Calculated properties

When Ga6ScAlO12 (No. 148) is calculated with BEEF-vdW, the bulk modulus is 182 GPa. We ran GGA-PBEsol on MoAs (No. 187) ([0001] axis strained uniaxially by -3%) and found that its resistivity at 300 K is 13 μΩ cm.